DFT results

We ran r²SCAN+rVV10 on interstitial tantalum (Ta<sub>i</sub>) in α-bismuth telluride and found that its distance between Ta and its nearest neighbor Te in the +5 charge state is 2.70 Å, its distance between Ta and its nearest neighbor Te in the +4 charge state is 2.81 Å, its distance between Ta and its nearest neighbor Te in the +3 charge state is 2.84 Å and its distance between Ta and its nearest neighbor Te in the +1 charge state is 2.77 Å.